Computed values

| Formula | Symmetry | Case | Theory | Remark | Result |
|---|---|---|---|---|---|
| c-indium sesquioxide | - | Te$_\text{O}$, spin state with total moment 0 μB for defect charge +6 and 1 μB for defect charge +5, metastable form of the defect at charge +6 | HISS | it has rearranged away from the named sites; a lower state was found; one charge is never the lowest (negative U); an unsure charge correction | total mass-weighted distortion ΔQ (+6/+5) 7.46 amu^½ Å; maximum atomic displacement between charge states +6 and +5 0.67 Å |
| rutile titanium(IV) oxide | P4$_{2}$/mnm | Pt$_\text{Ti}$, net magnetization 0 μB (q = 0), 1 μB (q = -1) | HSE | depends on the cell's size | total mass-weighted distortion ΔQ (0/-1) 2.26 amu^½ Å; maximum atomic displacement between charge states 0 and -1 0.12 Å |
| zinc-blende GaAs | F-43m | N on As's site next to interstitial H, net spin 1 μB at charge 0 and 0 μB at charge -1, in a metastable form at charge -1 | HSE | - | total mass-weighted distortion ΔQ (0/-1) 3.29 amu^½ Å; maximum atomic displacement between charge states 0 and -1 0.33 Å |
| 4H-SiC | P63mc | Si on C's site next to interstitial F, on the quasi-cubic site of C, net spin 1 μB at charge +2 and 0 μB at charge +1, in a metastable form at charge +1 | HISS | one charge is never the lowest (negative U) | total mass-weighted distortion ΔQ (+2/+1) 1.80 amu^½ Å; maximum atomic displacement between charge states +2 and +1 0.22 Å |
| beta-trisilicon tetranitride | - | C$_\text{Si}$-C$_\text{Si}$, spin state with total moment 0 μB for defect charge 0 and 1 μB for defect charge -1, metastable form of the defect at charge 0 | r²SCAN | one charge is never the lowest (negative U); the pair isn't bound at some charges | total mass-weighted distortion ΔQ (0/-1) 0.94 amu^½ Å; maximum atomic displacement between charge states 0 and -1 0.12 Å |
| InP (indium monophosphide) | - | Pd$_\text{In}$, net magnetization 2 μB (q = -1), 1 μB (q = -2) | HSE | the spin is unsure | total mass-weighted distortion ΔQ (-1/-2) 2.97 amu^½ Å; maximum atomic displacement between charge states -1 and -2 0.11 Å |
| 2H-WS2 | P63/mmc | N on S's site, net spin 1 μB at charge 0 and 0 μB at charge -1 | DD-r²SCAN | depends on the cell's size | total mass-weighted distortion ΔQ (0/-1) 0.52 amu^½ Å; maximum atomic displacement between charge states 0 and -1 0.03 Å |
| baddeleyite (zirconium oxide) | - | Tc$_\text{Zr}$, net magnetization 1 μB (q = -2), 2 μB (q = -3) | HISS | the spin is unsure; one charge is never the lowest (negative U) | total mass-weighted distortion ΔQ (-2/-3) 9.61 amu^½ Å; maximum atomic displacement between charge states -2 and -3 0.91 Å |
| H interstitial near the a-Al$_{2}$O$_{3}$/β-Ga$_{2}$O$_{3}$($\bar{2}$01) interface | - | 4.3 Å into the β-Ga2O3 from interface 1, bonded to 1 O at charge +1, bonded to 2 Ga at charge -1 | HSE | one site in one model; one charge is only metastable; this method missed its lab check; includes rebonding | mass-weighted distortion ΔQ (+1/-1) 4.9 amu^½ Å |
| alpha-quartz SiO2 | P3221 | F on O's site next to interstitial H, net spin 0 μB at charge +2 and 1 μB at charge +1, in a metastable form at charge +1 | HISS | one charge is never the lowest (negative U); the pair isn't bound at some charges | total mass-weighted distortion ΔQ (+2/+1) 9.70 amu^½ Å; maximum atomic displacement between charge states +2 and +1 0.75 Å |
| hexagonal La2O3 | P-3m1 | C on O's site, net spin 1 μB at charge +1 and 2 μB at charge 0, in a metastable form at charge +1 | HISS | one charge is never the lowest (negative U); a lower electronic state was found | total mass-weighted distortion ΔQ (+1/0) 2.67 amu^½ Å; maximum atomic displacement between charge states +1 and 0 0.11 Å |
| cubic Y2O3 | Ia-3 | Mn on Y's site, on the Y site with 6 O neighbours at a mean 2.28 Å, net spin 3 μB at charge +1 and 4 μB at charge 0 | HISS | - | total mass-weighted distortion ΔQ (+1/0) 3.07 amu^½ Å; maximum atomic displacement between charge states +1 and 0 0.41 Å |
| InGaZnO4 | P2/m | Li on Zn's site next to Li on Zn's site, with its cations ordered, net spin 1 μB at charge +1 and 0 μB at charge 0 | HSE | - | total mass-weighted distortion ΔQ (+1/0) 4.08 amu^½ Å; maximum atomic displacement between charge states +1 and 0 0.28 Å |
| N_O near the Al$_{2}$O$_{3}$/GaN(0001) interface | - | depth 4.7 Å in a-Al$_{2}$O$_{3}$ from interface 1 with the Ga face (0001) of GaN, site with 3 Al neighbours | HSE | one site in one model; the glass itself may hold the carrier; this method missed its lab check; includes rebonding | mass-weighted distortion ΔQ (+1/0) 10.7 amu^½ Å |
| 2H-tungsten(IV) selenide | - | H$_\text{i}$, net magnetization 0 μB (q = +1), 1 μB (q = 0) | DD-r²SCAN | - | total mass-weighted distortion ΔQ (+1/0) 3.58 amu^½ Å; maximum atomic displacement between charge states +1 and 0 0.18 Å |
| baddeleyite-type hafnium dioxide | - | V$_\text{O}$-Sr$_\text{Hf}$, on O bonded to 3 Hf at 2.08 Å on average, magnetization 1 μB per cell at charge +1 and 0 μB per cell at charge 0 | r²SCAN | one charge is never the lowest (negative U); one charge would lose its carrier to a band | total mass-weighted distortion ΔQ (+1/0) 2.52 amu^½ Å; maximum atomic displacement between charge states +1 and 0 0.25 Å |
| •O=Hf2 center near the interface of a-HfO$_{2}$ with single-layer WS$_{2}$ | - | 1.2 Å from interface 1 on the amorphous HfO$_{2}$ side | HSE06+D3(BJ) | one site in one model; this method missed its lab check | mass-weighted distortion ΔQ (0/-1) 4.2 amu^½ Å |
| zinc-blende SiGe | F-43m | P on Ge's site next to a vacancy of Si, an ordered alloy, net spin 0 μB at charge +1 and 1 μB at charge 0 | DD-r²SCAN | - | total mass-weighted distortion ΔQ (+1/0) 3.84 amu^½ Å; maximum atomic displacement between charge states +1 and 0 0.25 Å |
| GaN (gallium mononitride) | - | V$_\text{N}$-Be$_\text{Ga}$, net magnetization 0 μB (q = +2), 1 μB (q = +1) | HISS | one charge is never the lowest (negative U) | total mass-weighted distortion ΔQ (+2/+1) 4.00 amu^½ Å; maximum atomic displacement between charge states +2 and +1 0.26 Å |
| sapphire (aluminium oxide) | - | W$_\text{Al}$, net magnetization 1 μB (q = -2), 0 μB (q = -3) | HSE | one charge is never the lowest (negative U); a lower state was found | total mass-weighted distortion ΔQ (-2/-3) 4.58 amu^½ Å; maximum atomic displacement between charge states -2 and -3 0.63 Å |
| ZnO (zinc monoxide) | - | V$_\text{Zn}$-N$_\text{O}$, net magnetization 1 μB (q = +2), 2 μB (q = +1) | r²SCAN | one charge is never the lowest (negative U); the same atoms are lower as another defect; it has rearranged away from the named sites | total mass-weighted distortion ΔQ (+2/+1) 12.76 amu^½ Å; maximum atomic displacement between charge states +2 and +1 1.77 Å |
| rutile SnO2 | P42/mnm | Au on Sn's site, net spin 0 μB at charge +1 and 1 μB at charge 0 | DD-r²SCAN | - | total mass-weighted distortion ΔQ (+1/0) 1.78 amu^½ Å; maximum atomic displacement between charge states +1 and 0 0.20 Å |
| GaP (gallium monophosphide) | - | Pd$_\text{Ga}$, net magnetization 1 μB (q = -2), 0 μB (q = -3) | r²SCAN | - | total mass-weighted distortion ΔQ (-2/-3) 2.03 amu^½ Å; maximum atomic displacement between charge states -2 and -3 0.08 Å |
| Ge (germanium) | - | V$_\text{Ge}$-Si$_\text{Ge}$, net magnetization 2 μB (q = -2), 1 μB (q = -3) | HSE | the spin is unsure; the pair isn't bound at some charges; depends on the cell's size | total mass-weighted distortion ΔQ (-2/-3) 2.38 amu^½ Å; maximum atomic displacement between charge states -2 and -3 0.13 Å |
| N-on-O substitutional defect near the amorphous Al$_{2}$O$_{3}$/amorphous In$_{3}$GaZn$_{2}$O$_{8}$ heterointerface | - | 3-coordinated site (all Al) in amorphous Al$_{2}$O$_{3}$, 0.2 Å away from interface 1 | HSE | one site in one model; this method missed its lab check; includes rebonding | mass-weighted distortion ΔQ (+1/-1) 11.9 amu^½ Å |
| V_O near an interface of Hf$_{0.5}$Zr$_{0.5}$O$_{2}$/SiO$_{2}$/Si(001) | - | 1.0 Å into amorphous SiO$_{2}$ from interface 4, the lower (001) face of Si against SiO$_{2}$, site bonded to 2 Si | HSE | one site in one model; one charge is only metastable; this method missed its lab check; includes rebonding | mass-weighted distortion ΔQ (+1/0) 11.0 amu^½ Å |
| N on O's site near the interface of amorphous HfO2 on amorphous In3GaZn2O8 | - | 2.6 Å into the amorphous In3GaZn2O8 from interface 1, at a site bonded to 3 In + 1 Zn | HSE | one site in one model; the glass itself may hold the carrier; includes a wider rearrangement of the stack; not converged with the cell's size; its depth differs with its charge; this method missed its lab check; includes rebonding | mass-weighted distortion ΔQ (+4/-1) 29.7 amu^½ Å |
| cubic diamond (carbon) | - | O$_\text{C}$-Be$_\text{C}$, net magnetization 0 μB (q = 0), 1 μB (q = -1) | HSE | - | total mass-weighted distortion ΔQ (0/-1) 1.52 amu^½ Å; maximum atomic displacement between charge states 0 and -1 0.28 Å |
| hafnon (hafnium(IV) silicate) | - | Sc$_\text{Hf}$, net magnetization 2 μB (q = +1), 1 μB (q = 0) | HISS | the same atoms are lower as another defect | total mass-weighted distortion ΔQ (+1/0) 2.71 amu^½ Å; maximum atomic displacement between charge states +1 and 0 0.17 Å |
| AlN (aluminium nitride) | - | Y$_\text{Al}$, net magnetization 1 μB (q = +1), 0 μB (q = 0) | HSE | - | total mass-weighted distortion ΔQ (+1/0) 1.77 amu^½ Å; maximum atomic displacement between charge states +1 and 0 0.17 Å |
| zircon (ZrSiO$_{4}$) | - | V$_\text{O}$, net magnetization 0 μB (q = 0), 1 μB (q = -1) | HISS | - | total mass-weighted distortion ΔQ (0/-1) 1.61 amu^½ Å; maximum atomic displacement between charge states 0 and -1 0.11 Å |
| zinc-blende AlAs | F-43m | interstitial H, net spin 1 μB at charge 0 and 0 μB at charge -1 | r²SCAN | one charge is never the lowest (negative U) | total mass-weighted distortion ΔQ (0/-1) 3.68 amu^½ Å; maximum atomic displacement between charge states 0 and -1 0.43 Å |